First-principles data

| Formula | Space group | Functional | Result |
|---|---|---|---|
| double perovskite Ca<sub>2</sub>CrOsO<sub>6</sub> | - | r²SCAN | spin polarisation of a current along its best direction 0.0 %; largest altermagnetic splitting 0.00 eV; mean altermagnetic splitting 0.000 eV; lead of the best altermagnetic order over the best other -34.9 meV per magnetic atom |
| MnGeO3 | Pmma | r²SCAN+U | spin polarisation of a current along its best direction 0.0 %; largest altermagnetic splitting 0.00 eV; mean altermagnetic splitting 0.000 eV |